Simulation summary

formula; symmetry; case; method; remark; result
HfPd2Cu; P4/mmm; -; TPSS; -; "density of states within about 0.2 eV of the Fermi level 0.892 states/eV per atom; mean Fermi velocity 2.638 10⁵ m/s"
ordered W1.5Mo1.5Al; Pmm2, orthorhombic; -; PBEsol; -; "density of states within about 0.2 eV of the Fermi level 0.435 states/eV per atom; shear modulus (Hill average) 140.5 GPa; Young's modulus (Hill average) 355.9 GPa; Poisson's ratio (Hill average) 0.267; longitudinal speed of sound in a polycrystal 5.983 km/s; transverse speed of sound in a polycrystal 3.375 km/s"
ScPdNiIn; F-43m; -; TPSS; -; "density of states within about 0.2 eV of the Fermi level 0.560 states/eV per atom; mean Fermi velocity 5.535 10⁵ m/s"
LaAu2In2; I4/mmm, tetragonal; -; vdW-DF3-opt2; -; density of states within about 0.2 eV of the Fermi level 0.529 states/eV per atom
Zn2CuAs; Fm-3m, cubic; -; PBEsol+SOC; -; "density of states within about 0.2 eV of the Fermi level 0.227 states/eV per atom; mean Fermi velocity 8.170 10⁵ m/s"
WRu2Ag; Cmcm, orthorhombic; in the unit cell of WRu2Ir; PBEsol; -; density of states within about 0.2 eV of the Fermi level 0.928 states/eV per atom
CdCuO2; I-42d; -; PBEsol; -; "density of states within about 0.2 eV of the Fermi level 0.533 states/eV per atom; spin polarisation near the Fermi level -41.64 %; largest spin moment on one atom 0.541 μB"
In2YSi2; I4/mmm, tetragonal; in the unit cell of Mg2YSi2; r²SCAN; -; "density of states within about 0.2 eV of the Fermi level 0.511 states/eV per atom; Drude plasma energy (mean over directions) 6.985 eV; Drude plasma energy (in the basal plane) 5.834 eV; Drude plasma energy (along c) 8.849 eV; resistivity times mean free path, ρλ (mean over directions) 9.253 10⁻¹⁶ Ω m²; resistivity times mean free path, ρλ (in the basal plane) 13.03 10⁻¹⁶ Ω m²"
Pt2NiGa; P4/mmm, tetragonal; shear strain of +2.25% between the [001] and [100] directions; r²SCAN; -; "density of states within about 0.2 eV of the Fermi level 0.454 states/eV per atom; mean Fermi velocity 3.735 10⁵ m/s; spin polarisation near the Fermi level -51.84 %; largest spin moment on one atom 0.708 μB; energy relative to the unstrained cell 2.191 meV/atom; shear stress 2.257 GPa"
HfCo2Cu; P4/mmm; on the lattice of HfRh2Cu; PBEsol; -; "density of states within about 0.2 eV of the Fermi level 0.972 states/eV per atom; mean Fermi velocity 1.731 10⁵ m/s; spin polarisation near the Fermi level -84.34 %; largest spin moment on one atom 0.528 μB"
ordered GaP0.25As0.25Sb0.5; R3m, rhombohedral; -; MS-PBEl; -; density of states within about 0.2 eV of the Fermi level 0.026 states/eV per atom
Ti2FeIr2PtAl2; P-4m2; -; LAK; -; "density of states within about 0.2 eV of the Fermi level 0.299 states/eV per atom; spin polarisation near the Fermi level 39.68 %; largest spin moment on one atom 1.832 μB"
Ag9Cu; P4/mmm, tetragonal; -; r²SCAN; -; density of states within about 0.2 eV of the Fermi level 0.248 states/eV per atom
Eu2CuZn; R3m; -; rVV10; doubtful; density of states within about 0.2 eV of the Fermi level 1.446 states/eV per atom
NbCdI4; C2/m; -; optB88-vdW; -; density of states within about 0.2 eV of the Fermi level 0.758 states/eV per atom
Hf4CN; I-4m2, tetragonal; -; r²SCAN; -; "density of states within about 0.2 eV of the Fermi level 0.359 states/eV per atom; Drude plasma energy (mean over directions) 3.858 eV; Drude plasma energy (in the basal plane) 3.671 eV; Drude plasma energy (along c) 4.209 eV; resistivity times mean free path, ρλ (mean over directions) 17.37 10⁻¹⁶ Ω m²; resistivity times mean free path, ρλ (in the basal plane) 17.75 10⁻¹⁶ Ω m²"